Computed values

Calculations on the elementary step acac* + N2H4* -> Hacac* + NH2NH* on the Ru(0001) surface (Hacac: acetylacetone (enol), acac: acetylacetonate) with optB88-vdW//rev-vdW-DF2 (remark: not checked against measurements) yield a reaction energy (each species adsorbed separately) of -0.13 eV.